According to r2SCAN meta-GGA, an O atom (bonded to 2 Ga and 1 Zn; 3.46 Å from the defect) at interstitial H (charge +1; as a hydroxyl; nearest metals Zn at 2.4 Å, Ga at 2.6 Å, Ga at 2.6 Å, In at 3.1 Å and Zn at 3.2 Å) in underdense amorphous InGaZnO4 of density 5.53 g/cm³ (remark: not checked against measurements; a learned potential made the glass; without the cell's charged background, about 0.2 eV higher per unit of positive charge; with the core hole its sign may differ) has a ΔEB(O 1s, initial state) with respect to the pristine-film O average of -0.33 eV and an initial-state chemical shift of the O 1s XPS binding energy from the same atom's defect-free value of 0.16 eV.